{"compound": "ordered In₀.₆Ga₀.₄As₀.₈Sb₀.₂", "space_group": "#44", "method": "GGA-PBE", "E_form [eV atom⁻¹]": -0.24}
{"compound": "hafnium zirconium titanium nitride HfZrTiN₃", "space_group": "#44", "method": "revPBE", "remark": "doubtful: it includes the strain energy of another functional's geometry", "E_form [eV atom⁻¹]": -1.56}
{"compound": "Ti₂MnCo intermetallic", "space_group": "#123", "method": "RPBE", "largest atomic spin magnetic moment [μ_B]": 0.353}
{"compound": "Co₂GaAl₂ intermetallic", "space_group": "#156", "system": "(112̄0) surface plane, 8.0 Å thin film", "method": "GGA-PBE", "calculated energy gap [eV]": 0.00}
{"compound": "D03 CoFe₃", "system": "(110) surface plane, 6.0 Å thin film", "method": "r²SCAN+rVV10", "workfunction [eV]": 4.93}
{"compound": "rutile GeO₂", "system": "(001) surface plane, 4.3 Å thin film", "method": "GGA-PBEsol", "geometric slab thickness excluding atomic radii [Å]": 3.218}
{"compound": "MgIn intermetallic", "space_group": "#123", "system": "(110) surface plane, 9.1 Å thin film", "method": "DFT-LDA", "remark": "doubtful: the k-mesh, or the interpolation on it, may be too coarse", "density of states within about 0.2 eV of the Fermi energy [states/eV per atom]": 0.525}
{"compound": "GaAl4Sb5", "space_group": "Cm", "method": "GGA-PBEsol", "a-axis length [Å]": 7.539, "lattice constant b [Å]": 21.77, "c-axis length [Å]": 4.353}
{"compound": "alpha-GeTe", "space_group": "R3m", "system": "Sb substituting for Te, under +1% of biaxial strain in the (0001) plane, 1 in 16", "method": "optB88-vdW", "remark": "doubtful: it includes the strain energy of another functional's geometry", "substitution energy E_sub [eV]": 1.03}
{"compound": "HfAl intermetallic", "system": "(11-20) film, roughly 8 Å in thickness, outermost Al sites occupied by Mn", "method": "GGA-PBE", "net magnetization [μB/atom]": 0.51}
{"compound": "Mg₂Ag intermetallic", "space_group": "#139", "system": "(001) surface plane, 10.1 Å thin film", "method": "r²SCAN+D3(BJ)", "workfunction [eV]": 3.42}
{"compound": "Nb₄Co₄Sn₃Pb intermetallic", "space_group": "#215", "method": "GGA-PBEsol", "polycrystalline transverse sound velocity [km/s]": 2.912, "θ_D from the mean sound velocity [K]": 374.8}
{"compound": "zinc-blende GaN", "space_group": "#216", "system": "C dopant on a N site (C_N), 1-in-16 replacement", "method": "GGA-PBE", "a-axis length [Å]": 4.559, "⟨d_NN⟩ (dopant site, 4-fold coordination) [Å]": 1.971, "relative change in mean atomic volume [%]": 0.678}
{"compound": "ordered SrSe₀.₇₅S₀.₂₅", "space_group": "#221", "method": "GGA-PBE", "volume per atom [A^3/atom]": 30.4}
{"compound": "alpha-cristobalite SiO₂", "space_group": "#96", "system": "(001) surface plane, 8.8 Å thin film", "experiment": "SiO2 (phase not stated): mean surface energy 0.307 J/m² (silica)", "method": "PBE+rVV10L", "remark": "doubtful: it includes the strain energy of another functional's geometry", "specific surface energy [J/m2]": 2.05}
{"compound": "ordered In₀.₅GaAl₀.₅O₃", "space_group": "#146", "system": "Zn dopant on an In site (Zn_In), 1-in-4 replacement", "method": "GGA-PBEsol", "a-axis length [Å]": 5.047, "c-axis length [Å]": 13.55, "⟨d_NN⟩ (dopant site, 6-fold coordination) [Å]": 2.126, "relative change in mean atomic volume [%]": -1.078}
{"compound": "HfTaCN", "space_group": "R3m", "system": "neutral H interstitial, 28-atom cell, from the pure elements", "method": "DFT-LDA", "E_form [eV]": 1.54}
{"compound": "Al3AsP2O12", "space_group": "C2", "method": "GGA-PBEsol", "mean nearest-neighbour (NN) distance of arsenic for a coordination number of 4 [Å]": 1.706, "mean nearest-neighbour (NN) distance of phosphorus for a coordination number of 4 [Å]": 1.538}
{"compound": "AuInTe2", "space_group": "R3m", "method": "GGA-PBE", "softest optical mode frequency at q = 0 (negative if unstable) [1/cm]": 25.17}
{"compound": "ordered Ga₀.₄Al₀.₆Sb", "space_group": "#44", "system": "neutral vacancy on the Sb sublattice (V_Sb) (next to 1 Al and 3 Ga), 30-atom cell, chemical potentials of the pure elements", "method": "r2SCAN meta-GGA", "E_form [eV]": 3.52}
{"compound": "wurtzite HgSe", "space_group": "P63mc", "system": "(10-10) surface, 15.1 Å film", "method": "GGA-PBEsol", "specific surface energy [J/m2]": 0.17}
{"compound": "WTiSe2Te2", "space_group": "P-6m2", "method": "rev-vdW-DF2", "a-axis length [Å]": 3.513, "c-axis length [Å]": 13.16}
{"compound": "hafnium oxide HfO₂", "space_group": "#18", "system": "N dopant on an O site (N_O) (site 3 of 3), 12.5% N-doped", "experiment": "undoped HfO2 (phase not stated): band gap 5.5 eV (approximate)", "method": "HSE06@PBE", "remark": "doubtful", "calculated width of the largest electronic gap close to E_F [eV]": 2.634}
{"compound": "molybdenum selenide MoSe₂", "space_group": "#11", "system": "sheet, 1L", "method": "r²SCAN+D3(BJ)", "cleaving energy [J/m2]": 0.41}